| compound | symmetry | system | functional | remark | orientationally averaged effective hole mass (harmonic average) [m0] |
|---|---|---|---|---|---|
| monoclinic MgSnPAs | Cc, #9 | - | r2SCAN | - | 0.254 |
| monoclinic YBiO4 | C2/c, #15 | - | r2SCAN | - | 3.306 |
| trigonal BaAlSnH | P3m1, #156 | - | PBEsol | - | 0.401 |
| rhombohedral Zn2HfSnO6 | R3, #146 | periodic 2/2 multilayer | PBEsol | doubtful: two programs disagree under PBEsol | 2.589 |
| perovskite-type RbNbO3 | Amm2 | - | r2SCAN | doubtful | 1.679 |
| Ba2SrMgS4 | P2/m | - | BEEF-vdW | - | 0.585 |
| monoclinic Y2TaNbO8 | P2/c, #13 | periodic 2/2 multilayer | PBEsol | doubtful | 1.937 |
| YLuNb2O8 | C2 | 1 + 1 superlattice | MGGAC | - | 1.795 |
| tetragonal Ca2MoSeO8 | I-4, #82 | periodic 1/1 multilayer | r2SCAN | doubtful | 3.970 |
| orthorhombic MgCdZn2Se4 | Pmm2, #25 | - | vdW-DF-C09 | - | 0.310 |
| tetragonal BaO2 | I4/mmm | - | OFR2 | - | 2.776 |
| Cs2LaScCd2S6 | Amm2 | 2 + 2 superlattice | PBEsol | doubtful: two programs disagree under PBEsol | 1.351 |